DFT results

| Crystal | Symmetry | Theory | Result |
|---|---|---|---|
| V6Au | R-3 | r2SCAN | V_zz at the V nucleus 3.64 ×10²¹ V/m²; V-site field-gradient asymmetry parameter 0.26; magnitude of C_Q(V) 4.58 MHz; highest V NQR frequency 0.975 MHz |
| K2Pu2O7 | C2/c | r2SCAN | NN Pu–O separation 1.83 Å; NN K–O separation 2.62 Å |
| AlGaCuMg3Y3 | P-6 | r2SCAN | C11 108 GPa; C12 30.4 GPa; C13 49.4 GPa; C33 94.4 GPa; C44 63.5 GPa |
| BiSn5Mg6 | Immm | r2SCAN | real part ε_1 of the complex permittivity for 633 nm light -7.2; imaginary dielectric function ε_2(633 nm) 11 |